Calculated properties

wurtzite GaN (space group P63mc), interstitial Mo, charge +2, spin 1, about Cs symmetry, nucleus: Ga with 4 N at 1.93 to 1.96 Å, 3.88 Å from the atom with the most spin
functional: r²SCAN on HSE06 geometries
remark: the isotropic part lacks core polarization; in a test radical the isotropic part was over 25% off the all-electron value
isotropic ⁶⁹Ga hyperfine coupling a: 36.1 MHz
axial ⁶⁹Ga hyperfine coupling b (A∥ = a + 2b): 2.34 MHz

B diffusion along the Σ13 (510)[001] symmetric tilt grain boundary in bcc Mo
functional: DFT-PBEsol
remark: the same calculation in r2SCAN missed its lab check
activation energy including any defect formation (along [001]): 2.81 eV
activation energy including any defect formation (along [1-50]): 3.77 eV
activation energy in the easiest direction minus the bulk's: 1.58 eV
activation energy in the easiest direction minus the bulk's, plus the segregation energy: -2.38 eV